Calculations on Mg-Si co-doped h-BN-like AlN (16.7% Mg, 16.7% Si of cation sites), constrained to be planar (epitaxially strained to the (0001) plane of the wurtzite phase at +1% biaxial strain, single Al$_{32}$Mg$_8$Si$_8$N$_{48}$ SQS) with DFT (LDA) (remark: not checked against measurements) yield an a-axis lattice constant of 3.131 Å and a c lattice parameter of 4.319 Å.

With PBEsol on HSE06 geometries, we obtain for interstitial Co in zinc-blende SiGe [F-43m] (an ordered alloy, charge +1, spin 1, about Td symmetry, nucleus: Ge with 4 Si at 2.40 Å, 4.86 Å from the atom with the most spin, mean of 4 alike) a Voronoi spin population of the atom of 0.000 electrons.

Calculations on interstitially incorporated Rh in amorphous HfAl$_2$O$_5$ (in charge state +3, E$_F$ = (E$_{VBM}$ + E$_{CBM}$)/2, averaged over the most favourable site per cell) with r²SCAN+rVV10 on r²SCAN geometries (remark: not checked against measurements; a learned potential made the glass; the glass settled further in some cells) yield a solution energy referenced to bulk Rh of 4.00 eV and an E$_{sol}$ vs. isolated Rh atom of -1.79 eV.

Calculations on CF$_3$C(O)$_2$CHC(CF$_3$)O* → CF$_3$C(O)$_2$CC(CF$_3$)O* + H* on Ir(100) with rev-vdW-DF2 yield a length of the breaking C-H bond in the transition state of 1.48 Å, a TS imaginary mode frequency with a frozen slab (absolute value) of 755 cm-1, a net Bader charge on the adsorbate in the activated complex of -1.53 e and a ZPE(TS) − ZPE(reactant state) of -0.15 eV.

Calculations on Ni substituting for Si in hafnon (hafnium orthosilicate) with G0W0 from r²SCAN + r²SCAN relaxation energies (remark: less sure for a partly filled d or f shell; a lower state may be missing; an unsure finite-size correction; the carriers may be the host's own; a charge may not be stable; the host's gap may be too narrow; a doubtful quasiparticle; not converged with the cell's size; not checked against measurements) yield a (3-/4-) defect level above the top of the valence band of 7.46 eV.

Calculations on an F atom (in ClF; bonded to Cl) of reacted ClF3 (split into ClF2 (on Ru) and F (on Ru)) on 1 ML H(fcc)/Ru(0001) (adsorption density 0.99 nm⁻²) with r²SCAN ΔSCF on r²SCAN+rVV10 geometries (remark: not checked against measurements; other products may be lower) yield a ΔE$_B$(F 1s) + Φ(adsorbate-free surface), relative to the average over 3 F bonded to Cl in gaseous ClF$_3$ of -4.94 eV, an initial-state part of the F 1s shift (relative to F bonded to Cl in gaseous ClF3, a mean over 3 such atoms, after adding the adsorbate-free surface's work function) of -1.47 eV and a final-state (screening) part of the F 1s shift (relative to F bonded to Cl in gaseous ClF3, a mean over 3 such atoms, after adding the adsorbate-free surface's work function) of -3.47 eV.

With r²SCAN+rVV10, we obtain for WCl5 adsorbed on aminated monoclinic HfO2(001), with 3.8 bridging NH2 and 3.8 bridging OH per nm² (coverage 0.95 per nm², intact) (remark: not checked against measurements; partly dissociated, with a bond stretched by over 18%; the surface is metastable, as it has a lower form) an adsorption energy, negative when adsorption is favourable of -2.06 eV.

Calculations on Hg substituting for Al in aluminum nitride (q = +1, S = 1, approx. Cs point group) with DD-PBE0 on HSE06 geometries yield a spin population summed over all Al atoms of 0.01 electrons, a spin population summed over all Hg atoms of 0.17 electrons and a spin population summed over all N atoms of 1.81 electrons.

Calculations on the SiCl(a) → Cl(a) + Si(a) dissociation step on the Rh(100) facet with optB88-vdW//rev-vdW-DF2 (remark: the same calculation in rev-vdW-DF2 missed its lab check) yield an activation energy from the adsorbed reactant of 0.76 eV.

Calculations on missing O atom near the interface of amorphous Al$_2$O$_3$ with amorphous SiO$_2$ (2.6 Å deep in a-Al$_2$O$_3$, measured from interface 1) with TASK (remark: one site in one model; a metastable level in HSE06; the same calculation in HSE06 missed its lab check) yield a +1/0 CTL referenced to the VBM of amorphous Al$_2$O$_3$ of 3.44 eV.

With r²SCAN+rVV10 on rescaled r²SCAN geometries, we obtain for O bound to the Ti vacancy in RuTi [Pm-3m] (O neighbors: 1 Ru + 4 Ti, one Ru relocated (Ru site → Ti site), incl. vacancy formation energy, μ(O) from H$_2$O (reactant) and H$_2$ (product), μ(Ti) from elemental Ti) (remark: not checked against measurements) a solution energy E$_{sol}$ excluding zero-point energy of 3.53 eV and a solution energy with zero-point vibrational energy (ZPVE) evaluated at the r2SCAN level of 3.31 eV.

With harmonic transition-state theory on RPBE//rev-vdW-DF2, we obtain for CH$_3$CC* → CH$_2$CC* + H* on Al/Cu-terminated η2-CuAl(001) (axes b < c < a) a lg(k$_{fwd}$/s⁻¹) at 200 °C of -6.0, a lg(k$_{fwd}$/s⁻¹) at 300 °C of -3.0, a lg(k$_{fwd}$/s⁻¹) at 400 °C of -0.9 and a log10 of the reverse rate constant in s⁻¹ at 300 °C, per site at unit coverages of 1.2.

Calculations on La substituting for C in 4H-silicon carbide (4H, C(h) site, q = +3, La off-site after relaxation) with DFT-HSE06 (remark: from a small supercell, whose images affect the defect strongly) yield an on-site force constant of La along the softest direction of 9.4 eV/Å², a La self-force constant in the principal direction of intermediate stiffness of 23.0 eV/Å² and a largest eigenvalue of the on-site force-constant matrix of La of 31.8 eV/Å².

With TASK, we obtain for In_P defect close to the pseudomorphic In$_{0.5}$Ga$_{0.5}$As-on-InP(001) interface (interface 1, 2.1 Å into InP, 4×In coordination) (remark: one site in one model; shallow levels aren't counted) an equilibrium trap charge state with the Fermi level at E$_v$ of In$_{0.5}$Ga$_{0.5}$As of 1 e and a stable charge q at the In$_{0.5}$Ga$_{0.5}$As conduction-band edge Fermi level position of -1 e.

With r²SCAN+rVV10//rev-vdW-DF2, we obtain for AlH(CH$_3$)$_2$(ads) on (Al,Co)-terminated CoAl(110) with CH$_2$CHCH$_2$(ads) already present at 3.3 nm⁻² (0.91 nm² surface supercell) (remark: the same calculation in rev-vdW-DF2 missed its lab check on clean surfaces; the slab's lower magnetic state isn't used) a surface binding energy of the adsorbate, E$_b$ (negative if bound) of -2.82 eV.

With DFT-PBEsol, we obtain for the band of the C-C stretch of CH bonded to two C (mixed with the Si-C stretch of C bonded to two C and Si; bend of CH bonded to two C; the 3rd highest in wavenumber of 3 such; one mode per cell) at the reacting site after the step O-H* + SiPh(OMe)3 → O-SiPh(OMe)2* + MeOH on hydroxylated alpha-Al$_2$O$_3$ (0001) carrying 15.3 × 10¹⁴ bridging OH/cm² (1.4 nm² supercell) (remark: such values missed their lab check in r2SCAN+rVV10; the product may have lower forms) an ω$_{harm}$ of 1110 cm-1.